{"formula": "TaAl3", "sg": "I4/mmm", "case": "D022 structure, under a constant hydrostatic tension of 2 GPa, in tension along [100], other stresses relaxed, stress and strain counted from the hydrostatic state", "xc": "r²SCAN", "bond distance r_Ta–Al (bond with the largest elongation, ε_tensile = 0%) [Å]": 2.875, "bond distance r_Ta–Al (bond with the largest elongation, ε_tensile = 1%) [Å]": 2.886, "bond distance r_Ta–Al (bond with the largest elongation, ε_tensile = 2.5%) [Å]": 2.905, "bond distance r_Ta–Al (bond with the largest elongation, ε_tensile = 5%) [Å]": 2.938, "bond distance r_Ta–Al (bond with the largest elongation, ε_tensile = 7.5%) [Å]": 2.973, "bond distance r_Ta–Al (bond with the largest elongation, ε_tensile = 10%) [Å]": 3.010}